Relaxed structures from a DFT study of the reaction O-AlH2(NEtMe2)* + NH3 → O-AlH(NH2)(NEtMe2)* + H2 (co-reactant's ligand exchange; following O-H* + AlH3(NEtMe2) → O-AlH2(NEtMe2)* + H2; the grafted Al is bonded to one O of the surface) on α-cristobalite SiO2(101) with 4.9 single silanols per nm²

They can include metastable forms, forms that only their symmetry keeps from distorting, and reference structures, such as a clean host or a free molecule. Many lattices were held, and may come from another functional. Learned potentials proposed many of the starting structures, and made any amorphous part.

A slab (1 Al, 4 C, 31 H, 2 N, 64 O and 32 Si atoms), relaxed in r2SCAN+rVV10 with the first 40 atoms held:
134
Lattice="12.8567 0 0 -2.0524 12.6918 0 0 0 25" pbc="T T F"
H 7.08 2.814 6
H 3.353 5.987 6
H -0.375 9.16 6
H 8.755 12.333 6
H 1.73 0.184 6.474
H 10.859 3.357 6.474
H 7.132 6.53 6.474
H 3.405 9.703 6.474
O 5.86 1.102 7.332
O 2.133 4.275 7.332
O 11.262 7.448 7.332
O 7.535 10.621 7.332
Si 6.589 2.542 7.355
Si 2.862 5.715 7.355
Si -0.866 8.888 7.355
Si 8.264 12.061 7.355
Si 2.254 0.295 7.843
O 9.267 0.518 7.774
Si 11.383 3.467 7.843
O 5.539 3.691 7.774
Si 7.656 6.64 7.843
O 1.812 6.864 7.774
Si 3.929 9.813 7.843
O 10.941 10.037 7.774
O 0 2.816 7.898
O 9.129 5.989 7.898
O 5.402 9.162 7.898
O 1.675 12.335 7.898
Si 5.232 0.017 8.345
O 2.383 1.84 8.29
Si 1.505 3.19 8.345
O 11.512 5.013 8.29
Si 10.634 6.363 8.345
O 7.785 8.186 8.29
Si 6.907 9.536 8.345
O 4.058 11.358 8.29
O 7.806 2.577 8.414
O 4.078 5.75 8.414
O 0.351 8.923 8.414
O 9.481 12.096 8.414
Si 5.382 4.896 8.848
Si 10.776 11.238 8.843
Si 9.106 1.72 8.85
O 10.411 2.673 8.868
O 6.684 5.851 8.865
Si 1.65 8.067 8.858
O 2.956 9.019 8.866
O -0.776 12.191 8.87
O 1.532 3.799 9.839
O 10.681 7.008 9.821
O 6.962 10.185 9.816
O 5.206 0.604 9.86
O 8.903 1.155 10.349
O 10.519 10.638 10.318
O 5.214 4.334 10.351
O 1.456 7.505 10.363
O 9.271 5.278 11.199
O 5.461 8.518 11.179
Si 6.271 9.918 11.24
Si 4.594 0.382 11.347
O 0.116 2.121 11.297
Si 0.893 3.543 11.294
Si 10.011 6.717 11.251
O 1.729 11.681 11.393
O -0.145 4.744 11.616
O 8.943 7.88 11.587
O 5.263 11.132 11.565
O 3.621 1.619 11.731
Si 11.055 10.777 11.832
Si 9.419 1.333 11.874
Si 5.706 4.574 11.876
Si 1.936 7.706 11.901
O -0.341 10.129 11.975
O 10.887 0.694 12.056
O 7.173 3.947 12.131
O 3.415 7.086 12.114
O 5.832 6.143 12.245
O 9.542 2.89 12.294
Si 4.953 7.495 12.338
O 2.037 9.25 12.34
O -1.672 12.333 12.27
O 5.801 0.389 12.436
Si 12.431 1.037 12.374
O 2.046 3.585 12.422
Si 8.728 4.281 12.363
O 11.163 6.751 12.39
O 7.421 9.898 12.38
Si 1.141 10.604 12.473
Si -0.369 5.886 12.741
Si 8.727 9.013 12.723
Si 5.084 12.223 12.747
O 8.386 0.551 12.837
Si 3.408 2.8 12.827
O 4.649 3.833 12.832
O 0.901 6.877 12.84
O 10.015 9.988 12.8
O 8.967 5.009 13.808
O 5.158 8.227 13.786
O -0.21 1.676 13.86
O 1.137 11.183 13.939
H 9.878 4.965 14.137
H 6.061 8.206 14.135
O 8.393 8.287 14.146
H 4.842 10.493 14.147
O -0.732 5.18 14.169
H 8.666 7.363 14.225
O 4.944 11.455 14.177
O 3.328 2.276 14.349
H -0.272 4.359 14.379
H 0.298 1.154 14.496
H -0.729 9.322 14.488
H 10.942 11.439 14.59
H 2.717 1.587 14.684
H 4.739 1.006 15.03
H 3.528 12.291 15.259
H 11.448 7.235 15.539
N 4.791 0.157 15.593
C -0.623 9.222 15.571
Al 1.023 11.706 15.61
H 2.131 0.389 15.68
C 10.845 11.234 15.654
H 0.412 8.925 15.773
H 9.958 10.609 15.811
H 10.23 8.444 15.951
C 11.276 8.162 16.091
N -0.786 10.589 16.143
H 10.709 12.177 16.188
H 5.008 0.437 16.546
H 1.721 10.813 16.758
H 11.44 7.942 17.149
C -0.832 10.548 17.615
H 0.009 9.967 17.991
H 11.082 10.118 17.97
H -0.746 11.569 17.997

A slab (1 Al, 4 C, 31 H, 2 N, 64 O and 32 Si atoms), relaxed in r2SCAN+rVV10 with the first 40 atoms held:
134
Lattice="12.8567 0 0 -2.0524 12.6918 0 0 0 25" pbc="T T F"
H 7.08 2.814 6
H 3.353 5.987 6
H -0.375 9.16 6
H 8.755 12.333 6
H 1.73 0.184 6.474
H 10.859 3.357 6.474
H 7.132 6.53 6.474
H 3.405 9.703 6.474
O 5.86 1.102 7.332
O 2.133 4.275 7.332
O 11.262 7.448 7.332
O 7.535 10.621 7.332
Si 6.589 2.542 7.355
Si 2.862 5.715 7.355
Si -0.866 8.888 7.355
Si 8.264 12.061 7.355
Si 2.254 0.295 7.843
O 9.267 0.518 7.774
Si 11.383 3.467 7.843
O 5.539 3.691 7.774
Si 7.656 6.64 7.843
O 1.812 6.864 7.774
Si 3.929 9.813 7.843
O 10.941 10.037 7.774
O 0 2.816 7.898
O 9.129 5.989 7.898
O 5.402 9.162 7.898
O 1.675 12.335 7.898
Si 5.232 0.017 8.345
O 2.383 1.84 8.29
Si 1.505 3.19 8.345
O 11.512 5.013 8.29
Si 10.634 6.363 8.345
O 7.785 8.186 8.29
Si 6.907 9.536 8.345
O 4.058 11.358 8.29
O 7.806 2.577 8.414
O 4.078 5.75 8.414
O 0.351 8.923 8.414
O 9.481 12.096 8.414
Si 10.777 11.238 8.848
Si 9.109 1.72 8.854
O 10.409 2.679 8.866
Si 5.378 4.892 8.857
O 6.682 5.847 8.866
Si 1.65 8.064 8.85
O 2.954 9.019 8.867
O -0.775 12.19 8.868
O 5.238 0.657 9.83
O 1.52 3.844 9.817
O 10.674 7.01 9.82
O 6.929 10.174 9.829
O 1.451 7.464 10.337
O 10.538 10.653 10.336
O 8.948 1.153 10.361
O 5.189 4.331 10.362
O 0.114 2.146 11.239
O 9.207 5.331 11.206
Si 9.99 6.748 11.248
O 5.483 8.501 11.237
O 1.742 11.693 11.247
Si 4.585 0.415 11.29
Si 0.871 3.582 11.264
Si 6.269 9.918 11.275
O -0.174 4.77 11.61
O 8.963 7.949 11.576
O 5.254 11.118 11.636
O 3.583 1.627 11.658
Si 9.417 1.369 11.899
Si 5.66 4.531 11.902
Si 1.932 7.69 11.868
Si 11.064 10.834 11.854
O -0.327 10.194 12.023
O 7.14 3.929 12.14
O 3.402 7.07 12.114
O 10.892 0.771 12.177
O 2.056 9.253 12.224
O 9.52 2.936 12.283
O 5.785 6.098 12.292
O -1.668 12.394 12.258
O 5.773 0.423 12.393
Si 12.454 1.11 12.382
O 2.035 3.634 12.377
Si 8.684 4.312 12.362
O 11.138 6.769 12.39
Si 4.939 7.47 12.372
O 7.436 9.925 12.4
Si 1.206 10.627 12.354
Si -0.391 5.911 12.74
Si 8.756 9.055 12.741
O 8.358 0.585 12.834
Si 3.336 2.756 12.806
O 0.879 6.908 12.825
O 10.032 10.051 12.84
Si 5.044 12.264 12.765
O 4.625 3.746 12.86
O -0.11 1.768 13.846
O 8.919 5.041 13.81
O 5.117 8.181 13.832
O 1.359 11.25 13.801
H 0.835 1.86 14.069
H 9.832 4.999 14.135
O 2.924 2.123 14.223
O -0.748 5.228 14.178
H 8.661 7.352 14.179
H 6.019 8.189 14.182
O 8.464 8.3 14.157
O 4.816 11.599 14.232
H 4.795 10.636 14.291
H -0.275 4.422 14.417
H 3.525 1.486 14.787
H -0.491 9.862 14.823
H -0.984 12.189 14.771
H 5.32 0.661 15.423
Al 1.846 11.427 15.439
N 4.36 0.505 15.725
H 1.538 3.584 15.819
C -0.463 9.859 15.916
C -0.863 12.281 15.85
H 1.633 0.561 16.071
H 10.792 8.469 16.071
H 10.239 10.128 16.123
H 2.676 10.249 16.116
H 0.304 9.14 16.221
H 1.014 3.842 16.285
N 0.044 11.212 16.325
H -1.841 12.216 16.335
C 11.034 9.461 16.46
H 4.318 0.879 16.667
H 11.013 9.401 17.55
C 0.207 11.296 17.79
H 0.654 12.259 18.046
H 0.869 10.496 18.126
H -0.757 11.218 18.3

A slab (1 Al, 4 C, 31 H, 2 N, 64 O and 32 Si atoms), relaxed in r2SCAN+rVV10 with the first 40 atoms held:
134
Lattice="12.8567 0 0 -2.0524 12.6918 0 0 0 25" pbc="T T F"
H 7.08 2.814 6
H 3.353 5.987 6
H -0.375 9.16 6
H 8.755 12.333 6
H 1.73 0.184 6.474
H 10.859 3.357 6.474
H 7.132 6.53 6.474
H 3.405 9.703 6.474
O 5.86 1.102 7.332
O 2.133 4.275 7.332
O 11.262 7.448 7.332
O 7.535 10.621 7.332
Si 6.589 2.542 7.355
Si 2.862 5.715 7.355
Si -0.866 8.888 7.355
Si 8.264 12.061 7.355
Si 2.254 0.295 7.843
O 9.267 0.518 7.774
Si 11.383 3.467 7.843
O 5.539 3.691 7.774
Si 7.656 6.64 7.843
O 1.812 6.864 7.774
Si 3.929 9.813 7.843
O 10.941 10.037 7.774
O 0 2.816 7.898
O 9.129 5.989 7.898
O 5.402 9.162 7.898
O 1.675 12.335 7.898
Si 5.232 0.017 8.345
O 2.383 1.84 8.29
Si 1.505 3.19 8.345
O 11.512 5.013 8.29
Si 10.634 6.363 8.345
O 7.785 8.186 8.29
Si 6.907 9.536 8.345
O 4.058 11.358 8.29
O 7.806 2.577 8.414
O 4.078 5.75 8.414
O 0.351 8.923 8.414
O 9.481 12.096 8.414
Si 1.645 8.063 8.842
Si 9.105 1.718 8.86
O 10.408 2.674 8.865
Si 5.379 4.894 8.854
O 6.682 5.85 8.865
O 2.955 9.011 8.87
Si 10.785 11.239 8.852
O -0.775 12.199 8.865
O 5.244 0.699 9.802
O 1.542 3.819 9.831
O 10.663 7.008 9.823
O 6.906 10.153 9.842
O 1.374 7.445 10.307
O 8.932 1.148 10.368
O 5.195 4.346 10.362
O 10.626 10.655 10.351
Si 4.591 0.402 11.244
O 0.096 2.126 11.227
O 9.255 5.303 11.229
O 1.82 11.644 11.164
Si 0.882 3.544 11.271
Si 10.02 6.731 11.27
O 5.506 8.501 11.335
Si 6.295 9.916 11.317
O 3.545 1.574 11.627
O -0.149 4.74 11.615
O 8.987 7.916 11.639
O 5.279 11.113 11.696
Si 1.936 7.627 11.807
Si 9.411 1.339 11.908
Si 5.677 4.526 11.899
O 3.402 6.963 11.914
Si -1.703 10.849 11.873
O 7.157 3.924 12.115
O -0.225 10.251 12.105
O 10.888 0.73 12.153
O 2.123 9.182 12.179
O 5.784 0.477 12.329
O 9.524 2.903 12.304
O 5.781 6.079 12.348
Si 1.349 10.605 12.334
O -1.628 12.413 12.275
Si 12.442 1.095 12.375
O 2.025 3.551 12.416
Si 8.701 4.29 12.375
O 11.191 6.755 12.386
Si 4.883 7.419 12.373
O 7.505 9.941 12.398
Si -0.356 5.878 12.747
Si 3.365 2.709 12.775
O 4.64 3.702 12.824
O 0.925 6.864 12.821
Si 8.827 9.074 12.761
O 10.108 10.056 12.826
Si 5.004 12.291 12.781
O 8.37 0.549 12.867
O 1.721 11.237 13.733
O -0.173 1.784 13.839
O 8.896 5.011 13.828
O 4.92 8.017 13.888
H 0.748 1.782 14.141
H 4.292 8.714 14.115
O 3.048 2.054 14.224
H 9.803 5.018 14.168
O -0.697 5.18 14.181
O 8.61 8.42 14.237
O 4.581 11.651 14.218
H -0.36 4.286 14.318
H 8.508 7.461 14.271
H 3.705 1.465 14.645
H 5.334 11.06 14.754
H 6.787 9.557 14.958
H -0.312 10.139 14.958
H 1.675 8.67 15.147
H -0.26 12.4 15.095
Al 2.704 11.488 15.158
N 6.274 10.251 15.502
H 4.762 0.354 15.601
H 0.209 7.825 15.645
C 0.89 8.639 15.904
C 0.105 9.934 15.947
H 3.403 10.268 15.95
H 6.955 10.805 16.012
H 5.707 9.749 16.18
C -0.025 12.301 16.156
N 0.873 11.149 16.343
H 2.52 0.52 16.498
H -0.746 9.838 16.641
H -0.957 12.161 16.722
H 1.353 8.393 16.862
C 1.263 11.078 17.757
H 1.919 10.224 17.919
H 1.808 11.987 18.019
H 0.379 10.991 18.405

A slab (1 Al, 4 C, 31 H, 2 N, 64 O and 32 Si atoms), relaxed in r2SCAN+rVV10 with the first 40 atoms held:
134
Lattice="12.8567 0 0 -2.0524 12.6918 0 0 0 25" pbc="T T F"
H 7.08 2.814 6
H 3.353 5.987 6
H -0.375 9.16 6
H 8.755 12.333 6
H 1.73 0.184 6.474
H 10.859 3.357 6.474
H 7.132 6.53 6.474
H 3.405 9.703 6.474
O 5.86 1.102 7.332
O 2.133 4.275 7.332
O 11.262 7.448 7.332
O 7.535 10.621 7.332
Si 6.589 2.542 7.355
Si 2.862 5.715 7.355
Si -0.866 8.888 7.355
Si 8.264 12.061 7.355
Si 2.254 0.295 7.843
O 9.267 0.518 7.774
Si 11.383 3.467 7.843
O 5.539 3.691 7.774
Si 7.656 6.64 7.843
O 1.812 6.864 7.774
Si 3.929 9.813 7.843
O 10.941 10.037 7.774
O 0 2.816 7.898
O 9.129 5.989 7.898
O 5.402 9.162 7.898
O 1.675 12.335 7.898
Si 5.232 0.017 8.345
O 2.383 1.84 8.29
Si 1.505 3.19 8.345
O 11.512 5.013 8.29
Si 10.634 6.363 8.345
O 7.785 8.186 8.29
Si 6.907 9.536 8.345
O 4.058 11.358 8.29
O 7.806 2.577 8.414
O 4.078 5.75 8.414
O 0.351 8.923 8.414
O 9.481 12.096 8.414
Si 5.379 4.89 8.846
Si 1.651 8.062 8.848
Si 9.106 1.719 8.858
O 10.407 2.676 8.864
O 6.678 5.851 8.865
O 2.953 9.019 8.866
Si 10.784 11.239 8.854
O -0.776 12.199 8.865
O 5.229 0.713 9.795
O 1.523 3.834 9.824
O 10.661 7.015 9.82
O 6.877 10.182 9.832
O 5.197 4.282 10.33
O 1.464 7.426 10.322
O 8.936 1.152 10.367
O 10.621 10.661 10.357
Si 4.546 0.486 11.236
O 9.178 5.372 11.226
O 1.732 11.751 11.195
O 0.049 2.198 11.254
Si 0.846 3.61 11.265
Si 9.977 6.781 11.255
O 5.431 8.59 11.33
Si 6.233 9.996 11.301
O 3.527 1.691 11.584
O -0.17 4.829 11.582
O 8.964 7.997 11.583
O 5.242 11.211 11.683
Si 1.937 7.7 11.846
Si 9.396 1.387 11.906
Si 5.669 4.536 11.856
Si -1.739 10.887 11.886
O 7.136 3.927 12.141
O 5.805 6.117 12.15
O 3.394 7.067 12.143
O 2.081 9.275 12.104
O 10.861 0.774 12.195
O -0.267 10.302 12.166
O 5.738 0.567 12.323
O 9.527 2.961 12.254
O -1.668 12.458 12.254
Si 12.417 1.146 12.394
O 1.988 3.643 12.41
Si 8.677 4.327 12.367
O 11.125 6.801 12.396
Si 4.938 7.458 12.384
O 7.448 10.014 12.381
Si 1.311 10.677 12.352
Si -0.393 5.951 12.73
Si 8.76 9.135 12.715
Si 3.331 2.8 12.758
O 4.603 3.801 12.821
O 0.864 6.964 12.818
O 10.055 10.096 12.833
Si 4.959 12.385 12.775
O 8.328 0.638 12.867
O 8.907 5.028 13.827
O 1.716 11.265 13.759
O -0.167 1.81 13.862
O 5.186 7.981 13.909
H 0.764 1.829 14.134
O 3.004 2.123 14.191
H 9.817 4.983 14.156
O -0.725 5.232 14.159
H 6.119 7.954 14.163
O 8.401 8.423 14.15
O 4.523 11.781 14.223
H -0.326 4.369 14.319
H 8.761 7.538 14.295
H 3.663 1.534 14.628
H 5.232 11.199 14.778
H -0.258 10.149 14.959
H -0.352 12.417 14.97
H 6.942 9.933 15.21
Al 2.649 11.666 15.182
H 1.85 8.863 15.298
H 4.628 0.569 15.479
N 6.096 10.322 15.618
H 0.425 7.92 15.735
H 5.454 9.559 15.815
C 1.025 8.791 16.009
C 0.14 10.021 15.969
C -0.163 12.382 16.044
H 3.396 10.658 16.182
N 0.801 11.306 16.328
H 2.303 0.648 16.363
H 6.334 10.762 16.499
H -0.723 9.89 16.643
H -1.111 12.205 16.572
H 1.447 8.608 16.999
C 1.134 11.336 17.758
H 1.836 10.538 17.991
H 1.611 12.29 17.991
H 0.23 11.226 18.374

A slab (1 Al, 4 C, 31 H, 2 N, 64 O and 32 Si atoms), relaxed in r2SCAN+rVV10 with the first 40 atoms held:
134
Lattice="12.8567 0 0 -2.0524 12.6918 0 0 0 25" pbc="T T F"
H 7.08 2.814 6
H 3.353 5.987 6
H -0.375 9.16 6
H 8.755 12.333 6
H 1.73 0.184 6.474
H 10.859 3.357 6.474
H 7.132 6.53 6.474
H 3.405 9.703 6.474
O 5.86 1.102 7.332
O 2.133 4.275 7.332
O 11.262 7.448 7.332
O 7.535 10.621 7.332
Si 6.589 2.542 7.355
Si 2.862 5.715 7.355
Si -0.866 8.888 7.355
Si 8.264 12.061 7.355
Si 2.254 0.295 7.843
O 9.267 0.518 7.774
Si 11.383 3.467 7.843
O 5.539 3.691 7.774
Si 7.656 6.64 7.843
O 1.812 6.864 7.774
Si 3.929 9.813 7.843
O 10.941 10.037 7.774
O 0 2.816 7.898
O 9.129 5.989 7.898
O 5.402 9.162 7.898
O 1.675 12.335 7.898
Si 5.232 0.017 8.345
O 2.383 1.84 8.29
Si 1.505 3.19 8.345
O 11.512 5.013 8.29
Si 10.634 6.363 8.345
O 7.785 8.186 8.29
Si 6.907 9.536 8.345
O 4.058 11.358 8.29
O 7.806 2.577 8.414
O 4.078 5.75 8.414
O 0.351 8.923 8.414
O 9.481 12.096 8.414
Si 9.107 1.721 8.848
O 10.41 2.675 8.865
Si 5.378 4.893 8.856
O 6.682 5.846 8.865
Si 1.651 8.069 8.857
O 2.958 9.018 8.865
Si 10.78 11.239 8.851
O -0.773 12.193 8.866
O 1.53 3.833 9.822
O 10.665 7.005 9.823
O 6.931 10.163 9.83
O 5.249 0.594 9.853
O 8.908 1.156 10.346
O 10.562 10.676 10.348
O 5.183 4.328 10.36
O 1.441 7.532 10.366
O 0.121 2.107 11.216
O 9.183 5.325 11.198
Si 9.975 6.739 11.249
O 5.457 8.491 11.231
Si 4.601 0.348 11.311
Si 0.865 3.546 11.257
Si 6.251 9.904 11.266
O 1.748 11.639 11.361
O 3.59 1.583 11.598
O -0.197 4.715 11.596
O 8.953 7.94 11.585
O 5.239 11.121 11.593
Si 9.4 1.37 11.873
Si 5.648 4.529 11.901
Si 1.899 7.703 11.912
Si 11.05 10.845 11.882
O 10.871 0.75 12.092
O 7.125 3.925 12.142
O 3.375 7.083 12.116
O -0.351 10.203 12.098
O 9.515 2.933 12.267
O 5.749 6.09 12.303
O -1.681 12.403 12.315
O 5.772 0.384 12.434
Si 12.415 1.103 12.365
O 2.029 3.579 12.379
Si 8.673 4.307 12.359
O 11.127 6.73 12.388
Si 4.913 7.472 12.379
O 1.988 9.233 12.41
O 7.399 9.905 12.403
Si 1.165 10.637 12.518
Si 3.349 2.708 12.734
Si -0.415 5.851 12.731
Si 8.727 9.05 12.746
O 8.357 0.589 12.82
O 4.606 3.721 12.844
O 0.859 6.836 12.806
O 9.982 10.066 12.819
Si 5.073 12.239 12.753
O -0.264 1.838 13.815
O 8.904 5.029 13.807
O 5.079 8.188 13.833
O 1.276 11.324 13.946
H 3.021 0.994 14.126
O 3.059 1.963 14.157
H 9.809 4.983 14.15
O -0.75 5.134 14.158
H 8.674 7.37 14.221
H 5.976 8.232 14.194
O 8.44 8.306 14.166
O 4.994 11.539 14.217
H 0.588 1.726 14.256
H -0.455 4.22 14.262
H 4.663 10.633 14.278
H 0.064 8.665 14.425
H -1.364 10.447 14.684
H 4.693 1.131 15.338
H 1.519 6.842 15.293
H 2.365 8.398 15.341
H 3.759 12.597 15.319
C 0.198 8.498 15.498
N 4.938 0.228 15.737
Al 1.452 11.371 15.729
H -0.621 7.832 15.817
C 1.533 7.829 15.758
C -1.341 10.304 15.763
H 10.736 9.58 16.034
N -0.009 9.816 16.158
H -1.535 11.259 16.252
H 2.593 10.471 16.425
H 0.421 12.401 16.435
H 5.118 0.381 16.726
H 1.723 7.69 16.824
C 0.011 9.665 17.623
H -0.723 8.913 17.942
H 1.006 9.373 17.955
H -0.238 10.626 18.075

A slab (1 Al, 4 C, 31 H, 2 N, 64 O and 32 Si atoms), relaxed in r2SCAN+rVV10 with the first 40 atoms held:
134
Lattice="12.8567 0 0 -2.0524 12.6918 0 0 0 25" pbc="T T F"
H 7.08 2.814 6
H 3.353 5.987 6
H -0.375 9.16 6
H 8.755 12.333 6
H 1.73 0.184 6.474
H 10.859 3.357 6.474
H 7.132 6.53 6.474
H 3.405 9.703 6.474
O 5.86 1.102 7.332
O 2.133 4.275 7.332
O 11.262 7.448 7.332
O 7.535 10.621 7.332
Si 6.589 2.542 7.355
Si 2.862 5.715 7.355
Si -0.866 8.888 7.355
Si 8.264 12.061 7.355
Si 2.254 0.294 7.843
O 9.266 0.518 7.774
Si 11.383 3.467 7.843
O 5.539 3.691 7.774
Si 7.656 6.64 7.843
O 1.812 6.864 7.774
Si 3.929 9.813 7.843
O 10.942 10.037 7.774
O 0 2.816 7.898
O 9.129 5.989 7.898
O 5.402 9.162 7.898
O 1.675 12.335 7.898
Si 5.232 0.017 8.345
O 2.383 1.84 8.29
Si 1.505 3.19 8.345
O 11.512 5.013 8.29
Si 10.634 6.363 8.345
O 7.785 8.186 8.29
Si 6.907 9.536 8.345
O 4.058 11.358 8.29
O 7.806 2.577 8.414
O 4.078 5.75 8.414
O 0.351 8.923 8.414
O 9.48 12.096 8.414
Si 1.644 8.063 8.841
Si 9.106 1.718 8.86
O 10.409 2.674 8.867
Si 5.379 4.895 8.855
O 6.682 5.85 8.866
O 2.955 9.011 8.87
Si 10.785 11.239 8.852
O -0.775 12.2 8.866
O 5.244 0.698 9.802
O 1.543 3.818 9.831
O 10.664 7.008 9.823
O 6.906 10.15 9.843
O 1.371 7.445 10.305
O 8.933 1.15 10.368
O 5.195 4.349 10.365
O 10.627 10.657 10.353
Si 4.59 0.403 11.244
O 0.096 2.124 11.227
O 9.248 5.306 11.227
O 1.819 11.644 11.168
Si 0.881 3.542 11.271
Si 10.017 6.731 11.268
O 5.503 8.503 11.343
Si 6.293 9.917 11.319
O 3.543 1.574 11.627
O -0.152 4.737 11.615
O 8.986 7.919 11.634
O 5.279 11.116 11.696
Si 1.932 7.624 11.805
Si 9.412 1.342 11.908
Si 5.674 4.528 11.904
O 3.398 6.96 11.912
Si -1.705 10.85 11.876
O 7.154 3.926 12.123
O -0.227 10.252 12.112
O 10.887 0.732 12.158
O 2.121 9.179 12.18
O 5.783 0.48 12.329
O 9.523 2.906 12.303
Si 1.349 10.604 12.338
O -1.63 12.413 12.28
Si 12.442 1.096 12.378
O 2.022 3.549 12.418
Si 8.699 4.292 12.375
O 5.775 6.08 12.357
O 11.185 6.752 12.387
Si 4.876 7.419 12.377
O 7.502 9.942 12.401
Si -0.36 5.877 12.745
Si 3.362 2.708 12.775
O 4.636 3.702 12.827
O 0.921 6.862 12.82
Si 8.824 9.073 12.759
O 10.106 10.056 12.826
Si 5.004 12.296 12.78
O 8.37 0.554 12.867
O 1.727 11.23 13.736
O -0.172 1.787 13.84
O 8.901 5.013 13.828
O 4.901 8.015 13.893
H 0.751 1.79 14.138
H 4.274 8.715 14.113
O 3.046 2.05 14.223
H 9.809 5.019 14.162
O -0.699 5.178 14.18
O 8.605 8.411 14.231
O 4.584 11.657 14.218
H -0.365 4.283 14.313
H 8.526 7.449 14.26
H 3.705 1.461 14.644
H 5.336 11.064 14.747
H 6.754 9.525 14.936
H -0.296 10.122 14.975
H 1.703 8.683 15.09
H -0.246 12.386 15.1
Al 2.708 11.491 15.161
N 6.281 10.241 15.486
H 4.755 0.361 15.594
H 0.28 7.809 15.651
C 0.954 8.638 15.881
C 0.144 9.916 15.954
H 3.419 10.281 15.957
H 6.996 10.78 15.964
H 5.721 9.767 16.188
C -0.017 12.283 16.162
N 0.896 11.141 16.346
H 2.515 0.505 16.514
H -0.691 9.797 16.663
H -0.95 12.125 16.721
H 1.464 8.404 16.818
C 1.292 11.077 17.759
H 1.952 10.226 17.92
H 1.837 11.989 18.016
H 0.412 10.991 18.411

A slab (1 Al, 4 C, 28 H, 1 N, 64 O and 32 Si atoms), relaxed in r2SCAN+rVV10 with the first 40 atoms held:
130
Lattice="12.8567 0 0 -2.0524 12.6918 0 0 0 25" pbc="T T F"
H 7.08 2.814 6
H 3.353 5.987 6
H -0.375 9.16 6
H 8.755 12.333 6
H 1.73 0.184 6.474
H 10.859 3.357 6.474
H 7.132 6.53 6.474
H 3.405 9.703 6.474
O 5.86 1.102 7.332
O 2.133 4.275 7.332
O 11.262 7.448 7.332
O 7.535 10.621 7.332
Si 6.589 2.542 7.355
Si 2.862 5.715 7.355
Si -0.866 8.888 7.355
Si 8.264 12.061 7.355
Si 2.254 0.295 7.843
O 9.267 0.518 7.774
Si 11.383 3.467 7.843
O 5.539 3.691 7.774
Si 7.656 6.64 7.843
O 1.812 6.864 7.774
Si 3.929 9.813 7.843
O 10.941 10.037 7.774
O 0 2.816 7.898
O 9.129 5.989 7.898
O 5.402 9.162 7.898
O 1.675 12.335 7.898
Si 5.232 0.017 8.345
O 2.383 1.84 8.29
Si 1.505 3.19 8.345
O 11.512 5.013 8.29
Si 10.634 6.363 8.345
O 7.785 8.186 8.29
Si 6.907 9.536 8.345
O 4.058 11.358 8.29
O 7.806 2.577 8.414
O 4.078 5.75 8.414
O 0.351 8.923 8.414
O 9.481 12.096 8.414
Si 10.777 11.239 8.847
Si 9.109 1.72 8.854
O 10.409 2.678 8.864
Si 5.378 4.892 8.855
O 6.682 5.847 8.865
Si 1.65 8.064 8.852
O 2.955 9.017 8.867
O -0.774 12.19 8.868
O 5.24 0.647 9.834
O 1.531 3.841 9.817
O 10.681 7.008 9.82
O 6.924 10.165 9.833
O 1.441 7.475 10.342
O 10.534 10.663 10.337
O 8.947 1.153 10.358
O 5.187 4.324 10.357
O 0.137 2.115 11.22
O 9.22 5.319 11.197
O 1.773 11.648 11.246
Si 4.607 0.375 11.297
Si 0.88 3.556 11.257
Si 10.003 6.737 11.25
O 5.491 8.49 11.256
Si 6.277 9.908 11.287
O -0.174 4.73 11.61
O 8.976 7.933 11.587
O 3.587 1.574 11.677
O 5.268 11.111 11.654
Si 9.424 1.365 11.894
Si 5.672 4.518 11.892
Si 1.93 7.67 11.874
Si 11.069 10.827 11.852
O -0.322 10.18 11.996
O 7.152 3.914 12.116
O 3.403 7.048 12.086
O 10.9 0.76 12.153
O 9.54 2.932 12.279
O 5.786 6.08 12.293
O 2.045 9.223 12.279
O -1.657 12.382 12.281
O 5.784 0.391 12.404
Si 12.459 1.097 12.371
O 2.046 3.601 12.371
Si 8.694 4.303 12.353
O 11.155 6.745 12.389
Si 4.935 7.451 12.376
O 7.452 9.908 12.403
Si 1.204 10.608 12.362
Si -0.385 5.873 12.739
O 8.37 0.591 12.834
Si 3.354 2.736 12.784
O 4.641 3.717 12.847
O 0.89 6.862 12.824
Si 8.77 9.042 12.751
O 10.044 10.041 12.837
Si 5.069 12.254 12.792
O -0.127 1.79 13.827
O 8.91 5.037 13.8
O 5.07 8.14 13.847
O 1.323 11.262 13.8
H 0.811 1.855 14.079
H 9.812 4.985 14.15
O 2.92 2.131 14.227
O -0.732 5.172 14.173
H 8.673 7.344 14.195
H 5.962 8.194 14.214
O 8.5 8.295 14.173
H -0.375 4.288 14.321
H 4.67 10.681 14.35
O 4.912 11.61 14.268
H 3.456 1.475 14.716
H -0.875 9.954 14.738
H -1.037 12.224 14.867
H 1.177 8.656 15.327
H -0.287 7.694 15.521
Al 1.76 11.479 15.452
H 3.969 0.351 15.809
C -0.627 9.779 15.787
C 0.259 8.557 15.909
C -0.961 12.153 15.952
H 2.79 10.463 16.107
H 11.282 9.63 16.322
N -0.027 11.054 16.299
H 1.47 0.403 16.351
H 10.902 11.95 16.369
H 0.532 8.333 16.943
C 0.142 11.006 17.766
H 0.833 10.207 18.033
H 0.557 11.956 18.108
H -0.825 10.838 18.255
